[HSE06] interstitial In near the amorphous-SiO₂-on-amorphous-InGaZnO₄ interface (model 2), 3.7 Å deep in the amorphous SiO₂ measured from interface #2, number of O bonds 4 for charge +3 e and 1 for charge +1 e (remark: one site in one model; one charge is only metastable; includes a wider rearrangement of the stack; not converged with the cell's size; an unsure charge correction; this method missed its lab check; includes rebonding): vertical defect level above the valence band edge of amorphous InGaZnO₄, charge state +2 to +3 = 0.22 eV, lattice relaxation energy following the vertical +2 → +3 transition = 2.98 eV, configuration coordinate displacement ΔQ for the +3/+2 transition = 21.2 amu^½ Å